{"formula": "diamond cubic Si", "sg": "Fd-3m", "case": "interstitial Fe next to interstitial H, charge +2, spin 3/2, about Cs symmetry, nucleus: H with 2 Si at 1.59 to 1.60 Å, part of the defect, 3.39 Å from the atom with the most spin", "xc": "r2SCAN on HSE06 geometries", "isotropic ¹H hyperfine coupling a [MHz]": 0.44, "axial ¹H hyperfine coupling b (A∥ = a + 2b) [MHz]": 1.48, "net spin on the atom (in its Voronoi cell) [electrons]": 0.002}
{"formula": "amorphous InGaZnO4 quenched at 270 K/ps", "case": "O atom (neighbours Ga at 1.89 Å (which has 3 O), Zn at 2.03 Å (4 O), Ga at 2.10 Å (5 O), In at 2.28 Å (6 O); 2.68 Å from the defect) at an O vacancy (charge +1; the missing O was bonded to 1 In, 1 Ga and 2 Zn; nearest metals Ga at 1.7 Å, In at 2.4 Å, Zn at 2.4 Å, Zn at 2.9 Å and Zn at 3.4 Å)", "xc": "LAK on r2SCAN geometries", "remark": "not checked against measurements; a learned potential made the glass; the structure isn't a minimum in HSE06; this form is never the stable one in HSE06", "isotropic ¹⁷O hyperfine coupling [MHz]": -46.1, "principal ¹⁷O hyperfine value (smallest in size) [MHz]": -36.5, "principal ¹⁷O hyperfine value (middle in size) [MHz]": -36.6, "principal ¹⁷O hyperfine value (largest in size) [MHz]": -65.2}
{"formula": "amorphous In-Ga-Zn-O (In:Ga:Zn = 4:2:3)", "case": "O atom (neighbours Ga at 1.89 Å (which has 5 O), Zn at 2.08 Å (5 O), In at 2.10 Å (6 O), In at 2.26 Å (6 O)), pristine structure from quench run 4", "xc": "HSE06 ΔSCF on r2SCAN geometries", "remark": "not checked against measurements; a learned potential made the glass", "core-level O 1s binding-energy shift (relative to its element's mean in the defect-free film) [eV]": -0.44}
{"formula": "gaseous SbS", "case": "name: antimony monosulfide", "xc": "ωB97M-V//ωB97X-D3(BJ)", "change in the cation's energy on relaxing from the neutral's geometry [eV]": -0.06, "change in the anion's energy on relaxing from the neutral's geometry [eV]": -0.14}
{"formula": "wurtzite GaN with Zn on 8.33% of the cation sites and Si on 8.33% of the cation sites", "case": "(0001) film at 0% biaxial strain, one quasi-random Ga40Zn4Si4N48 cell, single domain", "xc": "r2SCAN+rVV10", "remark": "not checked against measurements", "elastic constant C11 [GPa]": 360, "elastic constant C12 [GPa]": 136, "elastic constant C13 [GPa]": 100, "elastic constant C33 [GPa]": 395, "elastic constant C44 [GPa]": 95}
{"formula": "monoclinic zirconium(IV) oxide", "case": "substitutional Mg on the Zr site adjacent to H at an interstitial site (Mg_Zr–H_i), ground-state structure at each charge state q", "xc": "DFT-HSE06", "remark": "the pair may not be bound; not checked against measurements", "change in formation energy at a hydrostatic volume change of -1.5% (charge -3, Fermi level at the valence band top) [meV]": 125, "change in formation energy at a hydrostatic volume change of +1.5% (charge -3, Fermi level at the valence band top) [meV]": -70, "change in formation energy at +2% biaxial strain in the (001) plane (charge -3, Fermi level at the valence band top) [meV]": -332, "change in formation energy at -1% strain under uniaxial stress along [100] (charge -3, Fermi level at the valence band top) [meV]": 166, "change in formation energy at +1% strain under uniaxial stress along [100] (charge -3, Fermi level at the valence band top) [meV]": -155}
{"formula": "an isolated pair of neutral Ni and Sn atoms", "case": "lowest electronic state found, head-on collision, by centre-of-mass energy", "xc": "scalar-relativistic CCSD(T)", "remark": "not checked against measurements", "distance of closest approach (at 1 eV) [Å]": 1.809, "distance of closest approach (at 3 eV) [Å]": 1.724, "distance of closest approach (at 10 eV) [Å]": 1.560, "distance of closest approach (at 100 eV) [Å]": 1.097, "distance of closest approach (at 300 eV) [Å]": 0.860}
{"formula": "AlH3* → AlH2* + H* on Al/Rh-terminated RhAl(110)", "xc": "rev-vdW-DF2", "Al-H distance in the transition state (breaking bond) [Å]": 2.45, "magnitude of the transition state's imaginary frequency (rigid slab) [cm-1]": 331, "net Bader charge on the adsorbate in the transition state [e]": 0.72, "zero-point correction to the forward barrier [eV]": -0.04}
{"formula": "amorphous Si3N4 with 4.3 NH2 and 4.3 NH per nm²", "case": "reaction N-H* + MoO2Cl2 → N-MoO2Cl* + HCl at a full inhibitor layer of butanoic acid (bound by nPrCOOH + NH2* → C4H7O2* + NH3; 4.3 per nm²), less one molecule per cell,, 1.16 nm² cell", "xc": "ωB97M-V//r2SCAN+rVV10", "remark": "not checked against measurements; its edge-sharing tetrahedra may be unusually reactive; one patch of a glass that a learned potential made; the slab has a lower form", "transition-state energy (relative to the separated reactants) [eV]": 0.63, "activation barrier (from the adsorbed state) [eV]": 1.51, "reaction energy (from the separated reactants to the adsorbed products) [eV]": 0.19, "reaction energy (from the separated reactants to the separated products) [eV]": 0.43}
{"formula": "aluminium nitride (AlN)", "sg": "P6_3mc, #186", "case": "Si_Al at an a-type edge threading dislocation, Burgers vector 1/3⟨11-20⟩, line along [0001], glide plane (1-100), core structure: 4 ring, one defect per 10.0 Å of line", "xc": "dielectric-dependent r2SCAN hybrid on r2SCAN geometries", "remark": "the same calculation in r2SCAN missed its lab check in Si; the clean core has a lower form, which was corrected for", "binding energy to the dislocation (positive if they attract, charge +1) [eV]": 0.88}
{"formula": "H interstitial (H_i) near the interface, nitrided SiO2 on 4H-SiC polar faces", "case": "in amorphous SiO2, 1.9 Å from interface 1 (nitrided SiO2 on Si-face 4H-SiC(0001)), bonded to 1 N for q = +1 and 1 Si for q = -1", "xc": "DFT-HSE06", "remark": "one site in one model; one charge is only metastable; this method missed its lab check; includes rebonding", "mass-weighted displacement ΔQ between the charge states (+1/0) [amu^½ Å]": 2.6}
{"formula": "the gas-phase reaction Al(CH3)2I → Al(CH2)I + CH4", "xc": "transition-state theory on ωB97M(2)//PBE0-D3(BJ) with Lindemann falloff", "remark": "the same calculation in ωB97M-V missed its lab check on main-group rates", "log10 of the rate constant in s⁻¹ (300 °C, in 100 Pa of N2)": -18.3}